Computed values

WMoTe4 in P-6m2, As substituting for Te (next to 3 W), 1 in 16 by GGA-PBE (remark: doubtful: it includes the strain energy of another functional's geometry) => substitution energy 0.63 eV